Calculated properties

Ra3PoSe2 (#164); r2SCAN+rVV10; m_h* (ab plane) 1.1 m0; hole effective mass along [001] 4.2 m0
BiIrS2 (P3m1); HSE; theoretical band-gap energy (incl. SOC) 0.00 eV
Ba2Pd3InSn4 (#115); r²SCAN; L* 77; a* coordinate in CIELAB color space 2; CIE 1976 b* coordinate 9; CIELAB chroma 9
K3Sc2PuS6 (#12); r²SCAN; potassium 3p occupation number per atom 6.0; normalized first moment of the occupied K 3p projected density of states about the VBM -14.28 eV; scandium 3d occupation number per atom 1.5; plutonium 6d occupation number per atom 2.1; plutonium 5f occupation number per atom 5.3; normalized first moment of the occupied Pu 5f projected density of states about the VBM -0.54 eV
Sr2InMoO6 (#14); r2SCAN+U; depth of the other spin channel's band edge below the valence band maximum 1.79 eV; onset of opposite-spin states above the bottom of the conduction band 0.58 eV
SrCaSn6 (#166); r²SCAN; small-sphere absorption in water over the 400–700 nm range 12 μm²/μm³; small-sphere absorption in water over the 700–1350 nm range 2.8 μm²/μm³
CuSe3I (R-3m); HSE; theoretical band gap 2.01 eV [experiment: band gap 1.95 eV]
Zr2Co3Cu4 (#69); r²SCAN; principal component of the electric field gradient at the zirconium site 1.39 ×10²¹ V/m²; Zr-site field-gradient asymmetry parameter 0.22; magnitude of C_Q(Zr) 5.93 MHz; highest Zr NQR frequency 1.76 MHz; principal component of the electric field gradient at the copper site -3.23 ×10²¹ V/m²; Cu-site field-gradient asymmetry parameter 0.76
KAmMo2O8 (#15); r²SCAN; magnitude of the Am spin magnetic moment with spin-orbit coupling 5.19 Bohr magnetons
Ag3(CO3)2 (#2); r2SCAN+rVV10; ∂E_g/∂p 11.1 meV/GPa; theoretical bandgap volume deformation potential α_V -0.36 eV; theoretical a_V (lowest direct gap) -0.51 eV; volume scaling exponent of the magnetic moment -0.05; inverse volume compressibility 32.4 GPa
Ag4In3 (#139); r²SCAN; imaginary part of the interband dielectric function at 3 eV 7.8; imaginary part of the interband dielectric function at 5 eV 2.0
MnGeO (#44); r²SCAN; K_0 76 GPa
ZrCrCo (#38); r²SCAN; modulus of elasticity in shear 47.8 GPa; modulus of elasticity 125 GPa; Poisson ratio 0.31; mass density 7.37 g/cm^3; inverse volume compressibility 106 GPa; elastic anisotropy index Aᵁ 0.23
Ag2Au5Zn3 (C2/c); r²SCAN; N(E_F) 0.25 per eV per atom
HfZr3Ni2 (#42); r²SCAN; nearest-neighbour spacing d(Ni–Ni) 2.61 Å; nearest-neighbour Hf–Ni distance 2.70 Å; nearest-neighbour Zr–Ni distance 2.71 Å
Zn2GaAl5 (#63); r²SCAN; imaginary part of the interband dielectric function at 0.5 eV 217; imaginary part of the interband dielectric function at 0.75 eV 130; imaginary part of the interband dielectric function at 1 eV 67; imaginary part of the interband dielectric function at 1.25 eV 46; imaginary part of the interband dielectric function at 1.5 eV 34; imaginary part of the interband dielectric function at 2 eV 32